DFT results

Within r²SCAN+rVV10, wurtzite-type AlN with lanthanum substituted on 16.7% of the cation sites (relaxed lattice parameters and positions (zero stress), one Al40La8N48 SQS, no configurational averaging) is found to have a mean Born effective charge of Al (perpendicular to c) of 2.60 e, a mean Born effective charge of Al (along c) of 2.72 e, a mean Born effective charge of La (perpendicular to c) of 3.82 e, a mean Born effective charge of La (along c) of 3.98 e, a mean Born effective charge of N (perpendicular to c) of -2.80 e and a mean Born effective charge of N (along c) of -2.93 e.
Sr-site-substituted SrTiO3 in the perovskite structure (4 Ca per 8 f.u.) (one quasi-random cell, (001) film at -2% biaxial strain, space group P42mc) was studied in r²SCAN+rVV10 (remark: not checked against measurements; for one orientation of the dopants), where its mean bond length of Sr equals 2.656 Å, its shortest bond of Sr equals 2.466 Å, its effective coordination number of Sr equals 10.0, its largest displacement of Sr from its ideal site equals 0.20 Å, its mean bond length of Ca equals 2.524 Å and its shortest bond of Ca equals 2.347 Å.
anion fragmentation (HCNH⁻ → NH + CH⁻, gas phase) (parent molecule: iminomethyl radical) was studied in ωB97M-V//ωB97X-D3(BJ) (remark: not checked against measurements), where its dissociation energy at 0 K equals 6.16 eV.
Within r²SCAN, the (11-20) prismatic stacking fault in GaN (P63mc, #186) (fault vector 1/2[1-101]) (remark: not checked against measurements) is found to have a fault energy of 1021 mJ/m².
Within r²SCAN+rVV10, bis(cyclopentadienyl)ruthenium adsorbed on amorphous WO3 with an OH density of 4.1 nm⁻², as a model of native W oxide (surface cell area 1.46 nm²) (remark: one patch of a glass that a learned potential made) is found to have a shortest distance from the molecule's Ru to the surface's H of 2.39 Å and a net Bader charge of the adsorbed molecule of 0.15 e.
An H atom (neighbours Zn at 1.69 Å (which has 4 O), Zn at 1.70 Å (3 O); nearest O at 2.51 and 2.64 Å) at interstitial H (charge 0; as H on metal; nearest metals Zn at 1.7 Å, Zn at 1.7 Å, Zn at 2.6 Å, Zn at 2.8 Å and Zn at 3.1 Å) in amorphous multicomponent oxide with In, Ga and Zn cations in a mole ratio of 2:1:3 was studied in HSE06 on r²SCAN geometries (remark: a learned potential made the glass; this form is never the stable one in HSE06), where its net s spin on the atom (in its PAW sphere) equals 0.142 electrons.
Within HSE06 ΔSCF on r²SCAN+rVV10 geometries, a Mo atom (in Cl4MoO; bonded to O and 4 Cl, and to O of the surface) of reacted MoOCl4 (split into Cl3MoO (on O) and Cl (on Hf)) on amorphous HfO2 with 6.7 OH per nm² (coverage 0.84 per nm²) (remark: its lab check passed, but had no case like this; one small patch, and a learned potential made the glass; its calibration, in a metal, may not carry over; other products may be lower; less sure, as electrons probably drifted into a level that the hole pulls down; functionals disagree widely; less sure for a transition metal in a compound) is found to have a core-level Mo 3d5/2 binding energy (from the vacuum level of the adsorbate-free surface, calibrated to one measured line) of 238.06 eV.
Rh(C2H5)(PF3)2* dissociation into Rh(PF3)2* and C2H5* on Rh(111) was studied in rev-vdW-DF2, where its Rh-C distance in the transition state (breaking bond) equals 2.38 Å, its magnitude of the transition state's imaginary frequency (rigid slab) equals 363 cm-1, its net Bader charge on the adsorbate in the transition state equals -0.10 e and its zero-point correction to the forward barrier equals -0.09 eV.
B_i diffusion in bixbyite In2O3 (path: the lowest for long-range travel, charge +3) was studied in PBEsol (remark: a rival form or path lies close; not checked against measurements), where its lowest principal value of the saddle's elastic dipole less the ground state's orientation average (positive if it expands the crystal) equals -10.4 eV, its middle principal value of the saddle's elastic dipole less the ground state's orientation average (positive if it expands the crystal) equals -0.6 eV and its highest principal value of the saddle's elastic dipole less the ground state's orientation average (positive if it expands the crystal) equals 4.6 eV.
Within ωB97M-V//ωB97X-D3(BJ), the gas-phase dissociative electron attachment e⁻ + ZnCpMe → ZnMe + Cp⁻ (remark: not checked against measurements) is found to have a thermochemical threshold energy at 0 K of 1.31 eV.
Within r²SCAN+rVV10, a free-standing (100) film of 8 cation layers cut from β (C2/m) Ga2O3 (indexed on a 12.2 × 3.0 × 5.8 Å cell, bare) (remark: not checked against measurements) is found to have an effective coordination number in cation layer 1 (counted from the surface, mean of both faces) of 4.5, an effective coordination number in cation layer 2 (counted from the surface, mean of both faces) of 4.9, an effective coordination number in cation layer 3 (counted from the surface, mean of both faces) of 4.9 and an effective coordination number in cation layer 4 (counted from the surface, mean of both faces) of 4.9.
A Zr atom (bonded to 4 F) of gaseous zirconium tetrafluoride (ZrF4) (isolated molecule) was studied in r²SCAN+rVV10, where its bond length Zr-F equals 1.90 Å.
Within r²SCAN, an O atom (bonded to 2 Ga; to 1 In and 3 Ga without the defect; 2.39 Å from the defect) at an O vacancy (charge 0; the missing O was bonded to 2 In and 2 Ga; nearest metals Ga at 1.7 Å, In at 1.8 Å, In at 2.4 Å, Ga at 2.5 Å and In at 3.3 Å) in underdense amorphous InGaZnO4 of density 5.53 g/cm³ (remark: such values missed their lab check; a learned potential made the glass) is found to have a quadrupole coupling C_Q of ¹⁷O of 4.01 MHz and a field-gradient asymmetry η of 0.82.
Within LAK on r²SCAN geometries, the nearest metal to an H on metal at interstitial H (charge -1) in amorphous In-Ga-Zn oxide (In:Ga:Zn = 2:1:1) (remark: such values missed their lab check; a learned potential made the glass; some sites include a lasting rearrangement of the glass; most sites probably have a lower form) is found to have a size of the quadrupole coupling C_Q of ⁶⁷Zn (mean over 10 sites where that is Zn) of 20.1 MHz, a size of the quadrupole coupling C_Q of ⁶⁷Zn (lowest of 10 sites where that is Zn) of 9.1 MHz, a size of the quadrupole coupling C_Q of ⁶⁷Zn (highest of 10 sites where that is Zn) of 31.5 MHz, a scatter (1σ) of the size of the quadrupole coupling C_Q of ⁶⁷Zn (over 10 sites where that is Zn) of 7.8 MHz, a size of the quadrupole coupling C_Q of ⁷¹Ga (mean over 7 sites where that is Ga) of 16.2 MHz and a size of the quadrupole coupling C_Q of ⁷¹Ga (lowest of 7 sites where that is Ga) of 2.8 MHz.
a two-dimensional GeSe monolayer with the SnS-type lattice (-2% uniaxial armchair strain, no in-plane Poisson relaxation, optimization started from the polar phase) was studied in r²SCAN+rVV10 (remark: not checked against measurements), where its lattice constant along the armchair axis equals 4.523 Å, its lattice constant along the zigzag axis equals 3.772 Å, its thickness between its outer atomic planes equals 2.57 Å, its polar displacement of the metals along the armchair axis equals 0.529 Å, its in-plane 2D polarization equals 484 pC/m and its effective charge of a metal atom over its polar displacement equals 4.9 e.
Within detailed balance with unit sticking on r²SCAN+rVV10//rev-vdW-DF2, Al(C2H5)Cl2 adsorbed on Al-terminated γ-TiAl(110) (remark: the same calculation in rev-vdW-DF2 missed its lab check on binding energies; the slab's lower magnetic state isn't used) is found to have a log10 of the desorption rate constant in s⁻¹ (200 °C) of -2.6, a log10 of the desorption rate constant in s⁻¹ (300 °C) of 0.9 and a log10 of the desorption rate constant in s⁻¹ (400 °C) of 3.3.
the reaction AlHCl2* → AlCl2* + H* on Al/Ir-terminated IrAl(110) was studied in optB88-vdW//rev-vdW-DF2 (remark: the same calculation in rev-vdW-DF2 missed its lab check), where its energy of the transition state relative to the gas-phase reactant equals -2.76 eV.
Within CCSD(T)//ωB97X-D3(BJ), the gas-phase dissociative ionization e⁻ + NbOF → NbF⁺ + O + 2 e⁻ (remark: not checked against measurements; some of this molecule's thresholds have a large triples correction) is found to have a thermochemical threshold energy at 0 K of 15.01 eV.
Within r²SCAN+rVV10, butanethiol adsorbed on pristine W(110) (surface cell area 1.13 nm²) is found to have a change in the cell's dipole moment on adsorption (positive if its positive end points outward) of 0.64 e Å, a change in work function on adsorption of -1.04 eV, a zero-point correction to the adsorption energy of 0.03 eV and a harmonic entropy of adsorption (250 °C, 1 bar) of -194 J/(mol K).
Within PBE0-D3(BJ)//ωB97X-D3(BJ), the gas-phase dissociation SnMe(CF3) → SnMe + CF3 (remark: not checked against measurements) is found to have a bond dissociation energy at 0 K of 2.33 eV.
O_i in Al3Nb (I4/mmm, #139) (H2O/H2 atmosphere at 1 bar per gas, in the absence of compound formation) was studied in r²SCAN+rVV10 on rescaled r²SCAN geometries (remark: not checked against measurements), where its log10 of the solubility in O atoms per host atom (100 °C) equals -10.4, its log10 of the solubility in O atoms per host atom (400 °C) equals -6.6 and its log10 of the solubility in O atoms per host atom (800 °C) equals -4.7.
Within r²SCAN (VASP), V replacing Ge at the coherent twin interface with (111) twin plane in Ge (Fd-3m, #227) (in the q = +1 charge state) (remark: not checked against measurements; the charge may not stay on the guest) is found to have a segregation energy (on the site nearest the fault plane, negative if bound) of 0.011 eV and a segregation energy (on the lowest site near the fault, negative if bound) of -0.016 eV.
interstitial O in a stack of monoclinic ZrO2(010) between TiN(001) electrodes with 5.5 more O per nm² (1.8 Å from the electrode's outer plane at interface 2, 9.2×10¹³ per cm²) was studied in HSE06 (remark: one site in one model; the defect moves or rebonds away from this site; includes a wider rearrangement of the stack; not checked against measurements), where its formation energy at the electrode's Fermi level (against O2 molecules) equals -1.60 eV.
Within HSE06 ΔSCF on r²SCAN geometries, a C_Si-Cl_i pair in c-Si (charge -1, atom: Si with 1 C at 1.89 Å and 3 Si at 2.30 to 2.44 Å, 1.9 Å from the defect) (remark: such values missed their lab check; one k-point can split like atoms by about 0.3 eV; the frozen core may make Si's shifts 10 to 20% too large) is found to have a core-level Si 2p binding-energy shift (relative to the perfect crystal) of -0.11 eV.